WMo2N3 (space group C2/m), +1.8% shear strain between [100] and [010] / DFT-r2SCAN / average nearest-neighbour interatomic distance: 2.158 Å / minimum first-shell distance around W: 2.149 Å / maximum distance from W to its first-shell neighbors: 2.186 Å
cubic CsO4Cl (space group F-43m), +3.6% biaxial strain in the (111) plane, other dimensions held / DFT-PBE / average nearest-neighbour interatomic distance: 1.801 Å / minimum first-shell distance around Cs: 3.470 Å / maximum distance from Cs to its first-shell neighbors: 3.524 Å
Hg$_2$PI (space group R3m), +2.4% uniaxial strain along [11-20], other dimensions held / PBE+D3(BJ) / average nearest-neighbour interatomic distance: 2.616 Å / minimum first-shell distance around Hg: 2.445 Å / maximum distance from Hg to its first-shell neighbors: 2.568 Å
MgCd$_2$Te$_3$ (space group P3m1), +2% biaxial strain in the (0001) plane, other dimensions held / DFT-PBEsol / average nearest-neighbour interatomic distance: 2.830 Å / minimum first-shell distance around Te: 2.817 Å / maximum distance from Te to its first-shell neighbors: 2.852 Å
B1 LuN, +1.6% biaxial strain in the (001) plane, other dimensions held / DFT-PBEsol / average nearest-neighbour interatomic distance: 2.349 Å / minimum first-shell distance around N: 2.349 Å / maximum distance from N to its first-shell neighbors: 2.387 Å
HfSn$_3$O$_8$ (space group P2/m), +2.4% biaxial strain in the (001) plane, other dimensions held / DFT-PBEsol / average nearest-neighbour interatomic distance: 2.104 Å / minimum first-shell distance around Hf: 2.100 Å / maximum distance from Hf to its first-shell neighbors: 2.109 Å
HfTi$_3$Se$_6$S$_2$, atomically thin sheet, on the lattice of HfSn3Se6S2 / DFT-PBEsol / average nearest-neighbour interatomic distance: 2.549 Å / thickness between the outermost atoms: 2.955 Å / average nearest-neighbor distance at the 6-coordinate Ti site: 2.569 Å
ordered Ga$_{0.25}$Al$_{0.75}$N (space group Cm), on the lattice of InAl3N4 / DFT-PBE / average nearest-neighbour interatomic distance: 1.962 Å / average nearest-neighbor distance at the 4-coordinate Ga site: 2.016 Å
HfZrTaS$_6$, atomically thin sheet, +3% biaxial strain in its plane / DFT-PBE / average nearest-neighbour interatomic distance: 2.528 Å / thickness between the outermost atoms: 2.905 Å / minimum first-shell distance around S: 2.479 Å / maximum distance from S to its first-shell neighbors: 2.612 Å
MoSiC2 (space group P3m1), +1.5% biaxial strain in the (0001) plane, other dimensions held / DFT-r2SCAN / average nearest-neighbour interatomic distance: 1.950 Å / minimum first-shell distance around Mo: 1.992 Å / maximum distance from Mo to its first-shell neighbors: 2.142 Å
MnCo$_6$Pt (space group P4/mmm), +1.5% biaxial strain in the (100) plane, other dimensions held / DFT-PBEsol / average nearest-neighbour interatomic distance: 2.491 Å / minimum first-shell distance around Co: 2.479 Å / maximum distance from Co to its first-shell neighbors: 2.574 Å
Pt4PdNi3Si8 (space group Pm), -2.4% biaxial strain in the (001) plane, other dimensions held / DFT (LDA) / average nearest-neighbour interatomic distance: 2.309 Å / minimum first-shell distance around Ni: 2.241 Å / maximum distance from Ni to its first-shell neighbors: 2.791 Å
RuCoNiSi$_6$ (space group P3m1), +2% uniaxial strain along [11-20], other dimensions held / DFT-PBE / average nearest-neighbour interatomic distance: 2.347 Å / minimum first-shell distance around Ru: 2.407 Å / maximum distance from Ru to its first-shell neighbors: 2.516 Å
TaNiGe$_2$Si$_2$ (space group F222), on the lattice of VNiGe2Si2 / DFT-PBE / average nearest-neighbour interatomic distance: 2.633 Å / average nearest-neighbor distance at the 10-coordinate Ta site: 2.650 Å
K2Ge2Se5 (space group P21/m), +2.25% shear strain between [001] and [010] / DFT-PBE / average nearest-neighbour interatomic distance: 2.567 Å / minimum first-shell distance around Ge: 2.302 Å / maximum distance from Ge to its first-shell neighbors: 2.425 Å
ordered Ba0.5Sr0.5HfO3 (space group #123), +2.4% [110] uniaxial strain, lateral dimensions fixed / DFT-PBEsol / average nearest-neighbour interatomic distance: 2.229 Å / minimum first-shell distance around Sr: 2.803 Å / maximum distance from Sr to its first-shell neighbors: 3.041 Å
tetragonal HfO$_2$, at 2 GPa / DFT-PBE (remark: doubtful) / average nearest-neighbour interatomic distance: 2.081 Å / average nearest-neighbor distance at the 4-coordinate Hf site: 2.081 Å
Pb3HgS4 (space group R-3m), on the lattice of Pb3HgSe4 / DFT-PBE / average nearest-neighbour interatomic distance: 3.040 Å / average nearest-neighbor distance at the 6-coordinate S site: 3.058 Å
TaNbCN (space group P-6m2), +2% biaxial strain in the (0001) plane, other dimensions held / DFT-PBEsol / average nearest-neighbour interatomic distance: 2.238 Å / minimum first-shell distance around Nb: 2.238 Å / maximum distance from Nb to its first-shell neighbors: 2.288 Å
CaLa$_2$HfZn$_4$ (space group R-3m), +2% uniaxial strain along [0001], other dimensions held / DFT-PBEsol / average nearest-neighbour interatomic distance: 2.994 Å / minimum first-shell distance around Ca: 3.191 Å / maximum distance from Ca to its first-shell neighbors: 3.584 Å
GaAlNAs (space group P3m1), +3% shear strain between [0001] and [1-100] / DFT-PBE / average nearest-neighbour interatomic distance: 2.075 Å / minimum first-shell distance around As: 2.365 Å / maximum distance from As to its first-shell neighbors: 2.475 Å
NiRu (space group Pm-3m), on the lattice of NiAl / DFT-PBEsol / average nearest-neighbour interatomic distance: 2.479 Å / average nearest-neighbor distance at the 8-coordinate Ru site: 2.479 Å
InAlPSb (space group P3m1), -2.4% biaxial strain in the (10-10) plane, other dimensions held / DFT-r2SCAN / average nearest-neighbour interatomic distance: 2.514 Å / minimum first-shell distance around Al: 2.467 Å / maximum distance from Al to its first-shell neighbors: 2.607 Å
ordered Hf$_{0.5}$Zr$_{0.5}$O$_2$ (space group Pmmn), +1.6% biaxial strain in the (001) plane, other dimensions held / DFT (LDA) / average nearest-neighbour interatomic distance: 2.076 Å / minimum first-shell distance around Hf: 2.070 Å / maximum distance from Hf to its first-shell neighbors: 2.349 Å
Fe$_3$Pt$_6$Ni$_2$Ag (space group C2/m), +2.4% biaxial strain in the (010) plane, other dimensions held / DFT-PBE / average nearest-neighbour interatomic distance: 2.698 Å / minimum first-shell distance around Ni: 2.708 Å / maximum distance from Ni to its first-shell neighbors: 2.855 Å
InNaO (space group P4/mmm), +1.5% biaxial strain in the (001) plane, other dimensions held / DFT-PBE / average nearest-neighbour interatomic distance: 2.321 Å / minimum first-shell distance around O: 2.256 Å / maximum distance from O to its first-shell neighbors: 2.452 Å
wurtzite AlAs (space group P6$_3$mc) / DFT-PBEsol (remark: doubtful) / average nearest-neighbour interatomic distance: 2.458 Å
Co$_2$Ni$_2$Al$_3$ (space group R-3m), +2.4% biaxial strain in the (0001) plane, other dimensions held / DFT-PBEsol (remark: doubtful) / average nearest-neighbour interatomic distance: 2.447 Å / minimum first-shell distance around Co: 2.424 Å
Sr2HfTiO6 (space group Amm2), +4.5% shear strain between [001] and [100] / DFT-PBE / average nearest-neighbour interatomic distance: 2.084 Å / minimum first-shell distance around Hf: 2.025 Å / maximum distance from Hf to its first-shell neighbors: 2.110 Å
Li$_2$CoCl$_4$ (space group Cmmm), +1.5% uniaxial strain along [010], other dimensions held / DFT-PBEsol / average nearest-neighbour interatomic distance: 2.444 Å / minimum first-shell distance around Co: 2.409 Å / maximum distance from Co to its first-shell neighbors: 2.412 Å
BiAsSeTe$_2$, atomically thin sheet, on the lattice of BiInSeTe2 / DFT-PBE / average nearest-neighbour interatomic distance: 2.970 Å / thickness between the outermost atoms: 6.787 Å / average nearest-neighbor distance at the 6-coordinate As site: 2.917 Å
WMoS$_2$Se$_2$ (space group Cm), +1.5% biaxial strain in the (100) plane, other dimensions held / r²SCAN+D3(BJ) / average nearest-neighbour interatomic distance: 2.451 Å / minimum first-shell distance around S: 2.400 Å / maximum distance from S to its first-shell neighbors: 2.427 Å